## LiSr3NbO6 (lithium strontium niobium oxide) in R-3c, #167
HSE06 results
E_f: -2.8 eV/atom

## K4CaZnTe4 (potassium calcium zinc telluride) in I222, #23
r²SCAN results
E_f: -1.2 eV/atom